DFT results

Crystal  Symmetry  Functional  Calculated energy band gap [eV]
RbYMgF6  F-43m, #216  hybrid DFT (HSE06)  9.35